Calculated properties

Within WC, the (010) surface of SnSeTe in Pnma (8.0 Å film) (remark: doubtful: it includes the strain energy of another functional's geometry) is found to have an E_surf of 0.28 J/m2.
Within LDA, the (100) face of tetragonal In-Ga-Sn compound InGa2Sn in P4/nmm (film thickness 4.9 Å) (remark: doubtful: it includes the strain energy of another functional's geometry) is found to have an E_surf of 0.51 J/m2.
The (100) face of orthorhombic Ca2GeP2 in Cmc2_1 (film thickness 3.8 Å) was studied in HSE06 (remark: doubtful: it includes the strain energy of another functional's geometry), where its E_surf equals 0.60 J/m2.
Within TM, the (001) face of orthorhombic Mg-Pd-Au compound Mg3PdAu in Cmcm (film thickness 9.4 Å) (remark: doubtful: it includes the strain energy of another functional's geometry) is found to have an E_surf of 1.18 J/m2.
Within vdW-DF-cx, the (010) face of monoclinic Cd3Se2Te in Cc (film thickness 7.6 Å) (remark: doubtful: it includes the strain energy of another functional's geometry) is found to have an E_surf of 0.35 J/m2.
Within PBEsol, the (010) surface of GaAl4P4As in Cm (3.9 Å film) is found to have an E_surf of 0.75 J/m2.
Within PET-OMAD-S (machine-learned potential), the (100) face of tetragonal sodium lithium telluride NaLiTe in P4/nmm (film thickness 13.4 Å) is found to have an E_surf of 0.41 J/m2.
The (001) surface of Sc2Ge in P4/nmm (22.3 Å film) was studied in r2SCAN, where its E_surf equals 0.99 J/m2.